{"formula": "LaPd2SbP", "sg": "P4/nmm", "case": "(101) surface, ending in La over PdP", "xc": "r2SCAN meta-GGA", "γ_surf [J m⁻²]": 0.95}
{"formula": "SrMg2Ag intermetallic", "sg": "Cmcm, #63", "case": "(010)-oriented surface, Sr termination above 2 Mg", "xc": "r2SCAN meta-GGA", "γ_surf [J m⁻²]": 0.59}